Calculations on B5BaKO9 in P21/c with r2SCAN yield a bulk over shear modulus of 1.58, a longitudinal sound speed of 4.61 km/s, a transverse sound speed of 2.70 km/s, a mean sound speed of 2.99 km/s, a Debye temperature of 383 K and a minimum lattice thermal conductivity of 1.0 W/(m K).